First-principles data

gaseous Hf(NMe2)2(NEtMe)⁺, singlet, cation of: bis(dimethylamido)(ethylmethylamido)hafnium by ωB97X-D3(BJ) -> Hirshfeld charge on Hf 0.93 e, Hirshfeld charge per dimethylamido ligand 0.02 e, NMeEt ligand charge (Hirshfeld) 0.04 e
gaseous Hf(vinyl)4⁻, doublet, anion of: tetravinylhafnium by ωB97X-D3(BJ) -> Hirshfeld charge on Hf 0.60 e, Hirshfeld charge on each vinyl ligand -0.40 e, Hirshfeld spin population on the Hf atom 0.49, Hirshfeld spin population on each vinyl ligand 0.12
gaseous HfBr(NMe2)⁺, doublet, cation of: bromo(dimethylamido)hafnium by ωB97X-D3(BJ) -> Hirshfeld charge on Hf 0.91 e, Hirshfeld charge on Br -0.03 e, net charge on the dimethylamino ligand from Hirshfeld population analysis 0.12 e, Hirshfeld spin population on the Hf atom 0.96, Hirshfeld spin population on the Br atom 0.02, Hirshfeld spin population on the dimethylamido ligand 0.02
gaseous HfF3(NMe2), name: (dimethylamido)trifluorohafnium by ωB97X-D3(BJ) -> Hirshfeld charge on Hf 0.93 e, q$_{Hirshfeld}$ per F atom -0.29 e, net charge on the dimethylamino ligand from Hirshfeld population analysis -0.07 e
gaseous Hf(NMe2)2(OiPr)⁺, singlet, cation of: bis(dimethylamido)(isopropoxo)hafnium by ωB97X-D3(BJ) -> Hirshfeld charge on Hf 1.01 e, q$_{min}$ (Hirshfeld, one NMe2 ligand) 0.00 e, highest Hirshfeld charge on an NMe2 ligand 0.05 e, Hirshfeld charge of the isopropoxy group -0.06 e
gaseous Hf(O)H, name: hydridooxohafnium by ωB97X-D3(BJ) -> Hirshfeld charge on Hf 0.67 e, Hirshfeld charge on O -0.49 e, Hirshfeld charge on H -0.18 e, Hirshfeld spin population on the Hf atom 0.96, Hirshfeld spin population on the O atom 0.00, Hirshfeld spin population on the H atom 0.04
gaseous HfMeCl⁺, doublet, cation of: chloro(methyl)hafnium by ωB97X-D3(BJ) -> Hirshfeld charge on Hf 1.06 e, Hirshfeld charge on the CH₃ ligand -0.02 e, Hirshfeld charge on Cl -0.04 e, Hirshfeld spin population on the Hf atom 0.96, Hirshfeld spin population on the methyl ligand 0.03, Hirshfeld spin population on the Cl atom 0.01
gaseous Hf(NH2)(NMe2)2⁺, singlet, cation of: amidobis(dimethylamido)hafnium by ωB97X-D3(BJ) -> Hirshfeld charge on Hf 1.01 e, total Hirshfeld charge of the coordinated NH2 group -0.09 e, Hirshfeld charge per dimethylamido ligand 0.04 e
gaseous Hf(vinyl)4, name: tetravinylhafnium by ωB97X-D3(BJ) -> Hirshfeld charge on Hf 0.62 e, Hirshfeld charge on each vinyl ligand -0.16 e
gaseous HfCpMe3⁺, doublet, cation of: (cyclopentadienyl)trimethylhafnium by ωB97X-D3(BJ) -> Hirshfeld charge on Hf 0.73 e, charge on the Cp moiety from Hirshfeld population analysis 0.20 e, lowest Hirshfeld charge on a single methyl ligand -0.12 e, Hirshfeld charge per methyl ligand (most positive value) 0.32 e, Hirshfeld spin population on the Hf atom 0.15, Hirshfeld spin population on the Cp ligand 0.03
gaseous Hf(NMe2)(OEt)⁻, doublet, anion of: (dimethylamido)(ethoxo)hafnium by ωB97X-D3(BJ) (remark: more diffuse functions might bind the anion more) -> Hirshfeld charge on Hf -0.20 e, net charge on the dimethylamino ligand from Hirshfeld population analysis -0.42 e, ethoxide ligand charge (Hirshfeld) -0.38 e, Hirshfeld spin population on the Hf atom 0.97, Hirshfeld spin population on the dimethylamido ligand 0.03, Hirshfeld ρ$_{spin}$(OEt) 0.01
gaseous HfCl4(PH3)⁺, doublet, cation of: tetrachloro(phosphine)hafnium by ωB97X-D3(BJ) -> Hirshfeld charge on Hf 0.68 e, lowest Cl Hirshfeld atomic charge -0.09 e, Hirshfeld charge of the most positive chlorine atom -0.07 e, Hirshfeld charge of the phosphine ligand 0.61 e, Hirshfeld spin population on the Hf atom 0.02, minimum Cl atomic spin population (Hirshfeld) 0.00
gaseous HfCl(NMe2)⁻, doublet, anion of: chloro(dimethylamido)hafnium by ωB97X-D3(BJ) -> Hirshfeld charge on Hf -0.18 e, Hirshfeld charge on Cl -0.40 e, net charge on the dimethylamino ligand from Hirshfeld population analysis -0.42 e, Hirshfeld spin population on the Hf atom 0.97, Hirshfeld spin population on the Cl atom 0.01, Hirshfeld spin population on the dimethylamido ligand 0.02
gaseous HfCp2Br2⁺, doublet, cation of: dibromobis(cyclopentadienyl)hafnium by ωB97X-D3(BJ) -> Hirshfeld charge on Hf 0.47 e, least positive Hirshfeld charge on one cyclopentadienyl ligand 0.35 e, most positive Hirshfeld charge on one cyclopentadienyl ligand 0.41 e, q$_{Hirshfeld}$ per Br atom -0.12 e, Hirshfeld spin population on the Hf atom 0.00, lowest Hirshfeld spin population on one cyclopentadienyl ligand 0.36
gaseous HfBr(NMe2)3⁺, doublet, cation of: bromotris(dimethylamido)hafnium by ωB97X-D3(BJ) -> Hirshfeld charge on Hf 0.71 e, Hirshfeld charge on Br -0.15 e, q$_{min}$ (Hirshfeld, one NMe2 ligand) 0.00 e, highest Hirshfeld charge on an NMe2 ligand 0.42 e, Hirshfeld spin population on the Hf atom 0.00, Hirshfeld spin population on the Br atom 0.01
gaseous HfCp2(OMe), name: bis(cyclopentadienyl)(methoxo)hafnium by ωB97X-D3(BJ) -> Hirshfeld charge on Hf 0.43 e, least positive Hirshfeld charge on one cyclopentadienyl ligand -0.10 e, most positive Hirshfeld charge on one cyclopentadienyl ligand -0.09 e, Hirshfeld charge on the methoxy ligand -0.25 e, Hirshfeld spin population on the Hf atom 0.74, lowest Hirshfeld spin population on one cyclopentadienyl ligand 0.12
gaseous Hf(NHMe)(OMe)3, name: trimethoxo(methylamido)hafnium by ωB97X-D3(BJ) -> Hirshfeld charge on Hf 0.84 e, Hirshfeld charge on the methylamido ligand -0.18 e, stockholder (Hirshfeld) charge per MeO ligand -0.21 e